Fm-3m YSe(100) on R-3m MgCN2(01-12); r2SCAN+rVV10; shortest distance across 2.54 Å; interface dipole 0.441 eV
I41/a CaMoO4(001) on I-4 Cu2ZnSnS4(100); r2SCAN+rVV10; shortest distance across 1.94 Å
I4_1/amd CaCrO4(101)/P6_3/mmc MoSe2(0001) stack; r2SCAN+rVV10 with HSE06 band edges; valence offset (film less substrate) -1.46 eV; conduction offset (film less substrate) 0.697 eV
Fm-3m RbBr(110)/P2_1/c TaON(100) stack; r2SCAN+rVV10 with HSE06 band edges; valence offset (film less substrate) -0.124 eV; conduction offset (film less substrate) 2.16 eV
orthorhombic BaCdS2 (barium cadmium sulfide) (Pnma); HSE; calculated band gap 2.64 eV
F-43m ThNiSn(110) on I-42d CuGaSe2(110); r2SCAN+rVV10; work of separation 1.61 J/m²; shortest distance across 2.27 Å; interface dipole -1.30 eV
F-43m AlP(110)/R3m InGaZnO4(11-20) stack; r2SCAN+rVV10 with HSE06 band edges; valence offset (film less substrate) 1.67 eV; conduction offset (film less substrate) 0.946 eV
Fm-3m MgS(100)/Pnma GdGaO3(100) stack; r2SCAN+rVV10 with HSE06 band edges (remark: 4f levels left out); valence offset (film less substrate) 2.04 eV; conduction offset (film less substrate) 0.0463 eV